DFT results

Compound & Symmetry & Case & Theory & Result \\
\hline
Nb$_3$Se$_4$ & P6$_3$/m & Co$_{Nb}$, on 1 of 12 sublattice sites & DFT-PBEsol & substitutional energy 1.99 eV \\
Zr$_6$CN$_2$ & P$\bar{3}$1m & (10$\bar{1}$0) face, t$_{film}$ = 19.6 Å & DFT-PBEsol & surface energy 2.08 J m-2 \\